r2SCAN run on gallium arsenide (GaAs) (No. 216), Ge substituting for As at the As-core Lomer edge dislocation, Burgers vector 1/2⟨110⟩, line along ⟨110⟩, glide plane (001), core structure: 5/7 ring, one defect per 16.0 Å of line (remark: the crystal between the cell's cores is strongly sheared) finished: distance from Ge to its nearest atom (at the core, charge -1) = 2.38 Å, Löwdin charge of Ge (at the core, charge -1) = -0.06 e, distance of its best site from the core's centre (charge -1) = 1.9 Å, excess Voronoi volume of its best site in the clean core (charge -1) = 4.2 %
r2SCAN run on silicon (Si) (No. 227), substitutional Ge on the Si site at a perfect 60° dislocation, Burgers vector 1/2⟨110⟩, line along ⟨110⟩, glide plane (111), core structure: glide set, with a 5/7 ring and its core atoms paired along the line, one defect per 15.4 Å of line finished: distance from Ge to its nearest atom (at the core, charge 0) = 2.42 Å, Löwdin charge of Ge (at the core, charge 0) = -0.07 e, distance of its best site from the core's centre (charge 0) = 3.7 Å, excess Voronoi volume of its best site in the clean core (charge 0) = 13.2 %